At the HSE06@PBE level, rutile hafnium oxide shows a theoretical smallest direct gap of 5.768 eV. When HfO2 (phase not stated) is measured, the smallest direct gap is 5.9 eV.

According to PBE, rhombohedral IGZO (InGaZnO₄) [No. 160] ((0001)-plane biaxial strain: +1.5%, cell clamped out of plane) has an electron effective mass of 0.17 electron masses. When unstrained InGaZnO4 (amorphous) is measured, the electron mass is 0.34 m_e.